At the HSE06 ΔSCF on r2SCAN+rVV10 geometries level, a Cl atom (bonded to Si, and to Mg of the surface; Cl-Si 2.27 Å, Cl-surface Mg 2.55 Å; one of 2 alike) of intact adsorbed Si2Cl6 on bare MgO(100) (coverage 0.71 per nm²) (remark: its lab check passed, but had no case like this; a bond of the surface opens) shows a core-level Cl 2p3/2 binding energy (from the vacuum level of the adsorbate-free surface, calibrated to one measured line) of 203.26 eV.
According to RPBE, a vacant Si site in NiSi2 [Fm-3m, #225] (remark: not checked against measurements) has an isotropic principal value of the elastic dipole (positive if it expands the crystal) of -7.1 eV.
According to LAK on r2SCAN geometries, an O atom (bonded to 2 In and 2 Ga; 3.26 Å from the defect) at interstitial H (charge +1; as a hydroxyl; nearest metals Zn at 2.4 Å, Zn at 2.4 Å, Zn at 2.4 Å, Ga at 2.4 Å and In at 2.7 Å) in amorphous InGaZnO4 with a low mass density of 5.53 g cm⁻³ (remark: such values missed their lab check; a learned potential made the glass) has a quadrupole coupling C_Q of ¹⁷O of 3.09 MHz.
At the r2SCAN level, the β-Sn (323) twin boundary (remark: not checked against measurements; r2SCAN puts another bulk phase lower; a lower structure may exist; may depend on the cell's size; the boundary is a wide layer) shows a work of separation of 0.76 J/m².
At the r2SCAN+rVV10//rev-vdW-DF2 level, SiBr2Cl2 adsorbed on Si-terminated Mo5Si3(110) (remark: the same calculation in rev-vdW-DF2 missed its lab check on binding energies) shows a harmonic free energy of adsorption at 10 Pa (200 °C) of 0.80 eV, a harmonic free energy of adsorption at 10 Pa (300 °C) of 1.06 eV and a harmonic free energy of adsorption at 10 Pa (400 °C) of 1.31 eV.
At the transition-state theory on r2SCAN+rVV10 level, the etch step (*O)3Si(OH) + HCOOH(g) → (*O)2Si(OCHO)(OH) + *OH (HCOOH breaking the Si-O back bond) on α-cristobalite SiO2(101) surface with 4.9 single silanols/nm² (lateral cell size: 1.63 nm²) (remark: this method missed its lab check on barriers) shows a log10 of the rate of crossing the barrier in s⁻¹ (from the gas at 1 Torr, per free site, 250 °C) of -7.5, a log10 of the rate of crossing the barrier in s⁻¹ (from the gas at 1 Torr, per free site, 600 °C) of -4.3, a log10 of the rate constant of crossing the barrier in s⁻¹ (from the adsorbed state, 25 °C) of -14.8, a log10 of the rate constant of crossing the barrier in s⁻¹ (from the adsorbed state, 250 °C) of -3.3 and a log10 of the rate constant of crossing the barrier in s⁻¹ (from the adsorbed state, 600 °C) of 2.8.
At the HSE06 level, La- and W-codoped o-HfO2 (Pca2₁), La at 12.5% and W at 6.25% of the cation sublattice (zero stress, single Hf26La4W2O64 SQS, single domain, axis 1 ∥ long axis, axis 3 ∥ P (fluorite reference)) (remark: not checked against measurements) shows a piezoelectric constant e33 of -2.03 C/m², a piezoelectric constant e31 of -3.17 C/m², a piezoelectric constant e32 of -1.30 C/m², a piezoelectric constant e15 of -0.46 C/m² and a piezoelectric constant e24 of 0.08 C/m².
At the PBE0-D3(BJ)//ωB97X-D3(BJ) level, the gas-phase dissociation BH2(OtBu) → BH(OtBu) + H (remark: not checked against measurements) shows a bond dissociation energy at 0 K of 4.19 eV.
At the r2SCAN level, a Zn atom (bonded to 4 O; 3.19 Å from the defect) at interstitial H (charge +1; as a hydroxyl; nearest metals Zn at 2.3 Å, In at 2.3 Å, Zn at 2.4 Å, Ga at 2.7 Å and Zn at 3.0 Å) in amorphous InGaZnO_x (In/Ga/Zn molar ratio 2/1/3) (remark: such values missed their lab check; a learned potential made the glass) shows a quadrupole coupling C_Q of ⁶⁷Zn of 32.1 MHz and a field-gradient asymmetry η of 0.53.
At the r2SCAN level, polar orthorhombic (Pca21) Hf0.5Zr0.5O2 with Sc on 6.25% of the cation sites and compensating vacancies on 1.56% of the O sites ((111) film at 0% biaxial strain, one quasi-random Hf15Zr15Sc2O63 cell, uniform polarization reversal with oxygen crossing the cation planes, through Pbcm) (remark: not checked against measurements) shows a switching barrier of 161.1 meV per formula unit, an energy of the reversed state relative to the start, with the dopants left in place of 2.5 meV per formula unit and a spontaneous polarization (half the charge switched along c) of 67.8 μC/cm².
According to PBEsol, a substitutional N atom adjacent to a substitutional Si atom in diamond-cubic Ge (at the measured lattice, charge +1, C3v symmetry, local vibrational mode: the 2nd highest of 4, shared by the defect's N and Si, 2-fold degenerate) has a harmonic wavenumber (64-site cell, one k-point) of 381 cm-1.
According to PBEsol on HSE06 geometries, N replacing O adjacent to the H interstitial in beta-Ga2O3 [C2/m, #12] (q = +1, S = 1/2, 3-fold coordinated O site with a mean Ga–O distance of 1.87 Å, approximate C1 symmetry) (remark: this charge is never the stable one) has a net spin on all the Ga atoms of -0.01 electrons, a net spin on all the H atoms of 0.00 electrons, a net spin on all the N atoms of 0.80 electrons and a net spin on all the O atoms of 0.21 electrons.
At the HSE06 + Boltzmann transport with a constant mean free path level, AlNb4C3 [P6_3/mmc, #194] (r2SCAN lattice parameters and atomic positions) (remark: the same calculation in r2SCAN missed its lab check; so anisotropic that a polycrystal's value can lie far from the mean) shows an apparent carrier density from the size of the mean Hall coefficient at 295 K of 0.673 ×10²² cm⁻³ and a Hall mobility at 295 K per nm of mean free path of 4.03 cm²/(V s).
According to r2SCAN, Rh3Nb [Pm-3m, #221] (remark: not checked against measurements) has a share of the Fermi surface area (closed hole pockets) of 54 % and a share of the Fermi surface area (closed electron pockets) of 46 %.
According to DD-RSH-CAM, the Zn interstitial in Si-I (remark: a lower state may be missing; a less sure level; this method missed its lab check) has a transition level above valence band (+2/+1) of 0.32 eV and a transition level below conduction band (+2/+1) of 0.76 eV.
According to HSE06, Sc- and Ta-codoped o-ZrO2 (Pca2₁), Sc at 3.12% and Ta at 3.12% of the cation sublattice (zero stress, single Zr30ScTaO64 SQS, single domain, axis 1 ∥ long axis, axis 3 ∥ P (fluorite reference)) (remark: not checked against measurements) has a piezoelectric constant e33 of -1.42 C/m², a piezoelectric constant e31 of -2.14 C/m², a piezoelectric constant e32 of -1.81 C/m², a piezoelectric constant e15 of -0.35 C/m² and a piezoelectric constant e24 of 0.64 C/m².
According to RPBE on r2SCAN geometries, vacancy-mediated Al diffusion in HfN [Fm-3m, #225] (substituting for Hf, as a complex with a vacant Hf site) (remark: the same calculation in r2SCAN missed its lab check) has an activation energy of diffusion at a fixed vacancy concentration of 3.68 eV.
At the r2SCAN+rVV10 level, N adsorbed on clean Ni(100), coverage 1.0 nm⁻² (in-plane supercell area: 0.96 nm2) (remark: its electronic state is in doubt) shows a mean Bader charge (added N bonded to 5 Ni) of -1.06 e and a mean N-Ni bond length (added N bonded to 5 Ni) of 1.908 Å.
At the r2SCAN+rVV10 level, 1H-MoTe2 monolayer, free-standing, with one top-side Te point vacancy and one Pt atom (remark: not checked against measurements; from below, a trap on the path costs more to leave) shows a barrier to pass through the sheet from where it lands (from above) of 3.27 eV and a barrier to pass through the sheet from where it lands (from below) of 0.49 eV.
At the PBEsol level, La- and Nb-codoped o-ZrO2 (Pca2₁), La at 6.25% and Nb at 6.25% of the cation sublattice (zero stress, single Zr28La2Nb2O64 SQS, single domain, axis 1 ∥ long axis, axis 3 ∥ P (fluorite reference)) (remark: not checked against measurements) shows an elastic constant C11 of 327 GPa, an elastic constant C22 of 360 GPa, an elastic constant C33 of 342 GPa, an elastic constant C23 of 125 GPa, an elastic constant C13 of 104 GPa and an elastic constant C12 of 134 GPa.
At the r2SCAN+rVV10//PBE0-D3(BJ) level, the gas-phase reaction cyclo[C(C(CH2)(CH3))CHCHC(CH3)CHCH] → cyclo[C(C(CH2)2)CHCHC(CH3)CHCH] + H shows a reaction enthalpy at 298 K of 343.9 kJ/mol.
According to ωB97M-V//ωB97X-D3(BJ), the gas-phase dissociative electron attachment e⁻ + Al(MeCp) → Al + MeCp⁻ (remark: not checked against measurements) has a thermochemical threshold energy at 0 K of 2.40 eV.
At the a collision-limit estimate on r2SCAN-D4//PBE0-D3(BJ) level, the gas-phase reaction Si(OMe)3(OtBu) → Si(OMe)2(OtBu) + OMe (remark: not checked against measurements) shows a log10 of an upper bound on the high-pressure rate constant in s⁻¹ (200 °C) of -33.5, a log10 of an upper bound on the high-pressure rate constant in s⁻¹ (300 °C) of -24.2 and a log10 of an upper bound on the high-pressure rate constant in s⁻¹ (400 °C) of -17.7.
According to dielectric-dependent range-separated hybrid r2SCAN, Pt on Mo's site in free-standing monolayer 2H-MoTe2 (remark: the defect holds the carrier little better than the perfect sheet does; a charge is only barely stable; such values missed their lab check) has a transition level above valence band (-1/-2) of 1.77 eV, a transition level below conduction band (-1/-2) of 0.13 eV and a transition level relative to the vacuum level (-1/-2) of -3.63 eV.